Formula, Space group, Case, Theory, Remark, Result
Ta, Im-3m, -, WC, -, DOS near E_F (about ±0.4 eV) 1.271 states/eV per atom
iron sulfide FeS, "P4/nmm, tetragonal", "V(S) (q = 0) defect, 32-atom cell", PBE+D3(BJ), -, DOS near E_F (about ±0.4 eV) 0.629 states/eV per atom; spin polarisation near the Fermi level -11.59 %; total spin magnetic moment of the cell 4.46 Bohr magnetons; largest atomic spin magnetic moment 1.525 Bohr magnetons
Hf-Zr-Mo compound Hf₃ZrMo₈, "R3m, rhombohedral", -, PBEsol, -, DOS near E_F (about ±0.4 eV) 0.596 states/eV per atom
Sn₂Zr₂S₄Te₃Se, -, two-dimensional structure, PBE, -, DOS near E_F (about ±0.4 eV) 0.242 states/eV per atom
tantalum molybdenum sulfide TaMoS₄, "P-6m2, hexagonal", "vanadium-on-Mo substitution, 1 in 4", PBEsol, doubtful, DOS near E_F (about ±0.4 eV) 0.450 states/eV per atom
MnGaGe, P4/nmm, "Ti substituting for Mn, 25% Ti", LDA, -, DOS near E_F (about ±0.4 eV) 0.543 states/eV per atom; spin polarisation near the Fermi level 7.15 %; total spin magnetic moment of the cell 6.395 Bohr magnetons; largest atomic spin magnetic moment 2.202 Bohr magnetons
hafnium aluminum carbide Hf₅Al₂C₃, "R-3m, rhombohedral", -, PBE, -, DOS near E_F (about ±0.4 eV) 0.289 states/eV per atom
hafnium tungsten titanium oxide HfWTi₂O₈, "Pm, monoclinic", -, r2SCAN, -, DOS near E_F (about ±0.4 eV) 0.134 states/eV per atom